DFT results

formula	case	functional	remark	ΔE_B(Ga 2p) with respect to the pristine-film Ga average [eV]
InGaZnO₄ (amorphous, low density, 5.24 g/cm³)	Ga atom (neighbours O at 1.84, 1.85 and 1.94 Å; H at 1.58 Å; nearest metal Ga at 3.02 Å; 1.58 Å from the defect) at an O vacancy holding one H (charge -1; as H on metal; the missing O was bonded to 2 Ga and 1 Zn; nearest metals Ga at 1.8 Å, Zn at 2.0 Å, Ga at 2.8 Å, Zn at 3.1 Å and Zn at 3.6 Å)	r2SCAN ΔSCF	not checked against measurements; a learned potential made the glass; it may ionize in a larger cell; metals trap two of the electrons, and in HSE06 such forms are almost never as stable as charge +1; without the cell's charged background, about 0.2 eV higher per unit of positive charge	0.25